Calculated properties

Ni at the Σ3 symmetric tilt GB (coherent twin, plane (112), axis [1-10]) in bcc Mo, 1.37 solute atoms/nm² by RPBE (remark: the same calculation in r2SCAN missed its lab check) => segregation energy at the most stable site, relative to the most stable site in bulk Mo (negative = bound) -0.39 eV